Calculations on a sheet of TiS3 (P21/m) (2 layers) with PBE+D3(BJ) yield an electron affinity (EA) of 5.11 eV.

With DFT (LDA), we obtain for r-boron nitride (R3m) a CBM effective mass of 0.49 m_e.

With DFT-PBE, we obtain for a substitutional tin impurity at the tantalum site in ditantalum silicide (I4/mcm) (sublattice concentration 1/16) a ΔE_sub of 2.49 eV.

With PET-MAD-S 1.6 (machine-learned potential), we obtain for As2 Li1 Sn2 (C2/m) an atomic volume of 23.5 Å^3/atom.